First-principles data

We ran TPSS on the neutral point defect Vac_Ru in In₂Ru [P4/mmm] (cell size N_atoms = 24) and found that its DOS near EF (about ±0.4 eV) is 0.498 states/eV per atom. We ran TASK on the point defect Zr_Bi in BiTl₂YS₄ [P2/m] (1 in every 4 substituted) and found that its calculated widest band gap in the vicinity of the Fermi level is 1.969 eV and its calculated gap between the highest occupied and lowest unoccupied levels is 0.000 eV. When the neutral point defect Sᵢ in ordered PbS₀.₂₅Se₀.₇₅ [Pmm2] (32-atom host supercell, chemical potentials taken from the elemental phases) is calculated with HSE06 (remark: doubtful: it includes the strain energy of another functional's geometry), the defect formation energy is 1.5 eV. When IrPd₃Yb₂ [R3̄m] is calculated with optB88-vdW, the DOS near EF (about ±0.4 eV) is 0.509 states/eV per atom. We ran PET-OMat-S (machine-learned potential) on AlNi₄ [I4/m] and found that its C44 is 116.2 GPa, its Poisson's ratio (Voigt–Reuss–Hill average) is 0.314, its aggregate compressional wave velocity VP is 6.132 km/s, its transverse wave speed cT in a polycrystalline solid is 3.193 km/s and its Debye temperature from elastic wave velocities is 476.0 K. When GaIn₃Rh₃ [R3̄m] is calculated with HSE06, the compression modulus is 148 GPa. We ran PBEsol on Cd8S2O3SeTe2 [Pmm2] and found that its ΔHf is -0.6 eV per atom. We ran PET-OMat-S (machine-learned potential) on KLi2Sb [Pmmn] and found that its compression modulus is 17 GPa. When a (100) film of AuKBr₃ (with a thickness of about 11 Å, orientation given in the ordered crystal's own axes) is calculated with HSE06, the ionization potential is 5.8 eV. We ran r2SCAN on the (11-20) surface of Na4CdAs2 [R-3m] (5.1 Å film) and found that its surface energy γ is 0.4 J m-2. We ran PET-OMAD-S (machine-learned potential) on the neutral point defect Vac_Ga (next to 4 Al, 6 Ga and 2 Y) in AlGa₄Y [Pmma] (48-atom host supercell, chemical potentials taken from the elemental phases) (remark: doubtful: the cell, or its vacuum, may be too small for this result) and found that its defect formation energy is 0.0 eV. We ran HSE06 on theta-CuAl₂ and found that its DOS near EF (about ±0.4 eV) is 0.285 states/eV per atom. When FeIr5 [Cm] is calculated with MACE-MPA-0 (machine-learned potential), the Hill-averaged shear modulus GH is 154.0 GPa, the isotropic Young's modulus in the Voigt–Reuss–Hill (VRH) scheme is 398.1 GPa, the Poisson's ratio (Voigt–Reuss–Hill average) is 0.293, the aggregate compressional wave velocity VP is 5.132 km/s, the transverse wave speed cT in a polycrystalline solid is 2.777 km/s and the Debye temperature from elastic wave velocities is 381.9 K. When a sheet of Sb₂Te₃ [P3̄m1] (1-layer-thick film) is calculated with rVV10, the ΔHf is 0.0 eV per atom. We ran r2SCAN on Ga₂Pt₃Ca [P6/mmm] and found that its calculated band gap is 0.0 eV. When AlGa₈Pd₆ [R3̄] is calculated with MACE-MPA-0 (machine-learned potential), the Hill-averaged shear modulus GH is 35.29 GPa, the isotropic Young's modulus in the Voigt–Reuss–Hill (VRH) scheme is 95.15 GPa, the C11 is 146.1 GPa, the C12 is 73.90 GPa, the C13 is 77.73 GPa and the C33 is 199.3 GPa. We ran PBEsol on GaHgZnV [Pmmm] and found that its DOS near EF (about ±0.4 eV) is 0.636 states/eV per atom, its Hill-averaged shear modulus GH is 59.66 GPa, its isotropic Young's modulus in the Voigt–Reuss–Hill (VRH) scheme is 154.9 GPa, its enthalpy of mixing ΔH_mix from the P4/mmm end members VZn₂Ga and VHg₂Ga is 16.51 meV atom⁻¹, its Poisson's ratio (Voigt–Reuss–Hill average) is 0.298 and its aggregate compressional wave velocity VP is 4.457 km/s. We ran HSE06 on IrLa₆P₂Se₃ [P1̄] and found that its DOS near EF (about ±0.4 eV) is 0.443 states/eV per atom. We ran r2SCAN on the (100) face of Zn₂WTi₅ [I4/mmm] (4.5 Å thick film) and found that its DOS near EF (about ±0.2 eV) is 1.460 states/eV per atom. We ran PBEsol on a (11-20) film of ordered Mg₀.₂₅Zn₀.₇₅Te (~11 Å thick, outermost Te replaced by Se) and found that its average nearest-neighbor distance ⟨dNN⟩ is 2.575 Å, its thickness d from the bottommost to the topmost atom is 8.921 Å and its minimum distance d_min from a substitution site to any atom in the rest of the slab is 2.376 Å. We ran r2SCAN on the (101̄0) face of Ga₂PdHf₆ [P6̄2m] (20.2 Å thick film) and found that its average nearest-neighbor distance ⟨dNN⟩ is 2.800 Å, its distance between the top and bottom atomic planes of the slab is 18.86 Å and its shortest interatomic contact is 2.673 Å. When the neutral point defect Vac_Cu in CuPd₆Pt [P4/mmm] (cell size N_atoms = 32) is calculated with HSE06, the DOS near EF (about ±0.4 eV) is 1.064 states/eV per atom. We ran r2SCAN on NiCaSi₂ [Cmcm] and found that its ΔHf is -0.6 eV per atom. When the (100) face of o-FeLuO₃ (5.5 Å thick film) is calculated with r2SCAN, the calculated band gap is 0.6 eV. Experiment gives bulk FeLuO3 (orthorhombic perovskite, Pnma) an optical gap of 2.06 eV (powder, direct-transition Tauc fit, UV-vis absorbance). When CaScSe2 [P4/mmm] is calculated with r2SCAN, the unit cell dimension a is 4.014 Å and the cell parameter along the c axis is 5.676 Å. We ran HSE06 on Al substituting for Ge in CaAu2Ge2 [I4/mmm] (1 in 10) and found that its DOS near EF (about ±0.4 eV) is 0.285 states/eV per atom. We ran r2SCAN+SOC on the neutral point defect Vac_Zr in CuNiZr₄ [P4/mcc] (24-atom host supercell, chemical potentials taken from the elemental phases) (remark: doubtful: it includes the strain energy of another functional's geometry) and found that its defect formation energy is 2.5 eV. When the (010) face of Sc₅SeS₅ [P1̄] (5.5 Å thick film) is calculated with WC (remark: doubtful: it includes the strain energy of another functional's geometry), the surface energy γ is 1.7 J m-2. When BaAu4In6 [P-6m2] is calculated with r2SCAN+rVV10+SOC (remark: doubtful), the DOS near EF (about ±0.4 eV) is 0.362 states/eV per atom. When the point defect Ga_Ta in TaB₂ [P3̄m1] (1 in every 18 substituted) is calculated with MS0 (remark: doubtful: it includes the strain energy of another functional's geometry), the substitution energy is 3.5 eV. When a (100) film of Ca₄GeS₅ (thickness ≈ 9 Å, indices referred to the ordered cell, Cd substituted for the outermost Ca) is calculated with HSEsol, the CBM depth below vacuum is 3.5 eV. When Pd₂CaGeSi [I4mm] is calculated with PET-OMAD-S (machine-learned potential), the ΔHf is -0.8 eV per atom.